{"formula": "(11-20)-oriented Co1 Fe1 Sb2 Ti2 surface", "sg": "#160", "xc": "r²SCAN", "surface energy per unit area [J/m²]": 1.6}
{"formula": "C1 Hf1 N3 Ti3", "sg": "#221", "xc": "RPA on RPBE's orbitals, for r2SCAN's lowest face", "surface formation energy calculated within the random-phase approximation (RPA) [J/m²]": 1.77}
{"formula": "Bi4 Pr5 Te1", "sg": "#87", "xc": "r²SCAN", "atomic volume [Å³ per atom]": 35}
{"formula": "(010)-oriented P3 S4 Y8 surface", "sg": "#12", "xc": "r²SCAN", "remark": "on the Y4PS2 side of (010), with the saddle 0.10 eV below the gas", "DFT-r2SCAN reaction barrier for NH3 dissociation starting from the free molecule and clean surface [eV]": 0.00}
{"formula": "Ag1 S1 Sc1 Se1", "sg": "#160", "xc": "r2SCAN+rVV10", "compression modulus [GPa]": 72}
{"formula": "anti-Ruddlesden-Popper Sr4Sb2O", "xc": "HSE", "calculated lowest direct bandgap [eV]": 1.71}
{"formula": "Ti2Sn3O10", "sg": "Cmm2", "case": "neutral Ti vacancy, Ti-rich", "xc": "r²SCAN", "E_form [eV]": 14.9}
{"formula": "(1-11)-oriented Ga20 La12 O47 Te1 surface", "sg": "#1", "xc": "r²SCAN", "surface energy per unit area [J/m²]": 1.0}
{"formula": "Na2ZnSnO4", "sg": "P2/m", "xc": "the study of doping limits (r2SCAN+rVV10, against HSE06's band edges)", "n-type doping limit below the conduction band minimum [eV]": -0.006, "p-type dopability limit above the valence band edge [eV]": 0.66}
{"formula": "Hg1 Lu2 Rh1", "sg": "#123", "xc": "r²SCAN", "heat of formation [eV per atom]": -0.8}
{"formula": "Sr4HfO6", "sg": "R-3c", "xc": "r²SCAN", "net magnetization [μ_B/atom]": 0.0}
{"formula": "Bi2 Se4 Tl1", "sg": "#166", "case": "element: Bi", "xc": "r²SCAN", "average screening contribution to the Bi 4f7/2 shift [eV]": 0.09}